Formula & Case & Theory & Remark & Result \\
\hline
bare Ru(0001) & C atom (bonded to H, 2 C and Mg; one of 2 alike) of intact adsorbed MgCp2, coverage 0.99 per nm² & r2SCAN+rVV10 & partly dissociated, with a bond stretched by over 18% & length of the C–H bond 1.09 Å; shortest C–C bond length 1.40 Å; longest C–C bond 1.44 Å; length of the C–Mg bond 2.27 Å; vertical offset Δz from the highest non-H atom of the pre-adsorption surface 3.4 Å \\
oxygen vacancy (V_O) close to the interface between amorphous SiO2 and amorphous InGaZnO4 (model 2) & 5.7 Å into the amorphous SiO2 from interface 2 & TASK & one site in one model; a metastable level in HSE06; the same calculation in HSE06 missed its lab check & thermodynamic transition level ε(+2/+1) relative to the valence band maximum of amorphous InGaZnO4 1.65 eV; thermodynamic transition level ε(+1/0) relative to the valence band maximum of amorphous InGaZnO4 2.19 eV \\